Calculated properties

TiPtGa (space group P63/mmc) by the relaxation of a second structure type (r²SCAN) -> change in DFT band gap on going to the half-Heusler structure 0.00 eV, volume difference of the half-Heusler phase relative to the original structure 17.0 %
LiZnAs (space group P4/nmm) by the relaxation of a second structure type (r²SCAN) -> change in DFT band gap on going to the half-Heusler structure 0.06 eV, volume difference of the half-Heusler phase relative to the original structure -1.4 %
NaCaSb (space group Pnma) by the relaxation of a second structure type (r²SCAN) -> change in DFT band gap on going to the half-Heusler structure 0.42 eV, volume difference of the half-Heusler phase relative to the original structure 14.3 %
MgCuAs (space group P4/nmm) by the relaxation of a second structure type (r²SCAN) -> change in DFT band gap on going to the half-Heusler structure -0.12 eV, volume difference of the half-Heusler phase relative to the original structure 2.8 %
AcPtPb (space group P63/mmc) by the relaxation of a second structure type (r²SCAN) -> change in DFT band gap on going to the half-Heusler structure 0.00 eV, volume difference of the half-Heusler phase relative to the original structure 5.7 %